Computed values

1. Rb2HoPuTe4 (rubidium holmium plutonium telluride) (No. 10): HSE (remark: 4f levels left out) calculated smallest direct band-gap energy Eg,dir 1.97 eV
2. ordered In0.5Al0.5Te (No. 140): HSE calculated smallest direct band-gap energy Eg,dir 0.26 eV, calculated Eg (with SOC) 0.18 eV, calculated minimum direct band gap with spin-orbit coupling 0.26 eV